Simulation summary

the tetragonal MgAgZn$_{2}$(100) surface (space group I-4m2) (slab thickness = 8.2 Å) was studied in MGGAC, where its computed bandgap energy equals 0.00 eV.
Within hybrid DFT (HSE06), the tetragonal WNi$_{3}$Zn$_{2}$(110) surface (space group P4/mmm) (slab thickness = 7.5 Å) is found to have a computed bandgap energy of 0.00 eV.